When monolayer BN on a polar monolayer of CuInP2Se6 (√7×√7 on 1×1 cells, rotated by 19°, the polar layer strained to fit, as the polar layer's dipole switches from away from BN to toward it) is calculated with HSE06 on r²SCAN+rVV10 geometries (remark: not checked against measurements), the change in the valence band offset (BN's edge minus the polar layer's) is -0.360 eV, the change in the conduction band offset (BN's edge minus the polar layer's) is -0.457 eV and the change in the mean electrostatic potential at BN's atoms relative to the polar layer's is 0.392 V.

When C_i at the Σ5 (210)[001] STGB of CsCl-type RuAl (energetically preferred site, 1.19 nm² of boundary area per solute atom) is calculated with DFT (r2SCAN), the shortest C-Ru distance from the solute is 1.90 Å, the shortest C-Al distance from the solute is 2.30 Å, the Bader charge of the C solute is -1.16 e and the Voronoi volume of the C solute is 9.1 Å³.

We ran transition-state theory on r²SCAN+rVV10 on the reaction Hf(MeCp)2Me(OMe) → Hf(MeCp)2(OMe)* + Me* (Hf(MeCp)2Me(OMe) = methoxo(methyl)bis(methylcyclopentadienyl)hafnium) at a full inhibitor layer of bis(dimethylamino)dimethylsilane (bound by SiMe2(NMe2)2 → SiC6H17N2* + ½ H2; 1.9 per nm²) on clean (0001) facet of Ru (10 Pa gas pressure, 1.57 nm² cell) (remark: not checked against measurements; a product has no bond to the surface, and might desorb; an unconfirmed saddle; the inhibitors move aside, over an unknown barrier; the product can fall back, so it assumes a further step that takes 1 s; with estimated vibrations) and found that its log10 of the net rate per site in s⁻¹, ignoring competing reactions (150 °C) is -18.5, its log10 of the net rate per site in s⁻¹, ignoring competing reactions (250 °C) is -18.4 and its log10 of the net rate per site in s⁻¹, ignoring competing reactions (350 °C) is -18.2.

We ran ωB97M-V//PBE0-D3(BJ) on the gas-phase reaction TiI4 + H2S → TiI3(SH) + HI (remark: not checked against measurements) and found that its reaction enthalpy at 298 K is 40.8 kJ/mol, its Gibbs energy of reaction at 298 K and 1 bar is 34 kJ/mol, its Gibbs energy of reaction at 500 K and 1 bar is 28 kJ/mol and its Gibbs energy of reaction at 700 K and 1 bar is 21 kJ/mol.

When the etch step (*Si)GeF3 + HF(g) → *SiH + GeF4(g) (HF breaking the last Ge-Si back bond) on Si(111), with one H on each top Si atom (1.15 nm² cell) is calculated with transition-state theory on HSE06-D3(BJ)//r²SCAN+rVV10 (remark: r2SCAN+rVV10 missed its lab check on barriers; a lower path may exist), the log10 of the rate of crossing the barrier in s⁻¹ (from the gas at 1 Torr, per free site, 25 °C) is -28.6, the log10 of the rate of crossing the barrier in s⁻¹ (from the gas at 1 Torr, per free site, 250 °C) is -15.2, the log10 of the rate of crossing the barrier in s⁻¹ (from the gas at 1 Torr, per free site, 600 °C) is -7.9, the log10 of the rate constant of crossing the barrier in s⁻¹ (from the adsorbed state, 25 °C) is -24.0, the log10 of the rate constant of crossing the barrier in s⁻¹ (from the adsorbed state, 250 °C) is -8.7 and the log10 of the rate constant of crossing the barrier in s⁻¹ (from the adsorbed state, 600 °C) is -0.5.

We ran DFT (r2SCAN) on an O vacancy in amorphous In-Ga-Zn oxide (In:Ga:Zn = 3:1:2) (mean over sites) (remark: a learned potential made the glass; not checked against measurements) and found that its lowest single-hop barrier (charge +2, the vacancy moves) is 0.59 eV.

We ran rev-vdW-DF2//r²SCAN+rVV10 on (2,4-dimethylpentadienyl)(ethylcyclopentadienyl)ruthenium adsorbed on a full inhibitor layer of acetic acid (bound by AcOH + OH* → C2H3O2* + H2O; 0.7 per nm²) on methylated amorphous SiO₂ with 2.8 × 10¹⁴ Si-CH₃/cm² and 1.4 × 10¹⁴ OH/cm² (SiOCH model) (cell footprint 1.45 nm²) (remark: not checked against measurements; one patch of a glass that a learned potential made; the slab may have a lower form) and found that its molecular adsorption energy (negative if bound) is -0.62 eV.

When vacancy-compensated Y-doped Pca2₁ ZrO₂, Y on 6.25% of cation sites and vacancies on 1.56% of O sites (film orientation (001), biaxial strain -3%, one Zr₃₀Y₂O₆₃ SQS, switching path: uniform, polar ↔ spacer layer swap) is calculated with r²SCAN+rVV10, the volume per cation site (at the transition state) is 32.87 Å³ and the computed band gap (at the transition state) is 3.94 eV.

We ran DFT (r2SCAN) on interstitial N at the coincidence interface of B20 CoSi(001) with Ta-terminated WC-type TaN(0001) (A = 1.54 nm² per solute, coincidence lattice of 8:21 surface meshes, azimuthal rotation 0°, TaN strained by -0.5% and -1.5%) (remark: this method missed its lab check; an idealized interface, with no sites tried inside the TaN; the host has moments that may be an artifact; the interface was relaxed in a higher electronic state; the conductor would break within itself first) and found that its Rice-Wang change in the work of separation per solute atom (negative if embrittling) (solute on the CoSi fracture surface) is 0.69 eV and its change in the work of separation per area (solute on the CoSi fracture surface) is 0.07 J/m².

When a surface Ta atom (bonded to 5 N, and to N of the adsorbate; 0.6 Å below the adsorbate-free surface's top heavy atom) beside reacted N2O (split into N2 (on Ta) and O (on Ta)) on clean, distorted cubic TaN(100) surface (θ = 0.65 nm⁻²) is calculated with r²SCAN on r²SCAN+rVV10 geometries (remark: the thin slab distorts; the surface is metastable, as it has a lower form; other products may be lower), the Bader charge of Ta (ground state) is 1.88 e and the Bader charge of Ta (with the core hole, counting its charge) is 1.42 e.

When an O atom (neighbours Ga at 1.86 Å (which has 4 O), Zn at 1.90 Å (4 O), In at 2.10 Å (4 O); 2.7 Å from the defect) at an O vacancy (charge +1; the missing O was bonded to 2 In and 1 Zn; nearest metals Zn at 1.9 Å, In at 2.2 Å, In at 2.5 Å, Zn at 2.8 Å and Zn at 3.1 Å) in amorphous InGaZnO4 (cooled at 270 K/ps) is calculated with LAK on r²SCAN geometries (remark: not checked against measurements; a learned potential made the glass; this form is never the stable one in HSE06), the isotropic ¹⁷O hyperfine coupling is -63.8 MHz, the principal ¹⁷O hyperfine value (smallest in size) is -53.4 MHz, the principal ¹⁷O hyperfine value (middle in size) is -53.5 MHz and the principal ¹⁷O hyperfine value (largest in size) is -84.5 MHz.

We ran DFT (r2SCAN) on an O atom (bonded to 4 Zn; 2.89 Å from the defect) at an O vacancy holding two H (charge 0; as two H on metals; the missing O was bonded to 1 Ga and 3 Zn; nearest metals Zn at 1.6 Å, Ga at 1.9 Å, Zn at 1.9 Å, Zn at 3.0 Å and Zn at 3.2 Å) in amorphous Ga-Zn oxide (Ga:Zn = 1:2) (remark: not checked against measurements; a learned potential made the glass; with the core hole its sign may differ) and found that its initial-state O 1s binding-energy shift (relative to its element's mean in the defect-free film) is -0.23 eV and its initial-state O 1s binding-energy shift (relative to the same atom without the defect) is -0.06 eV.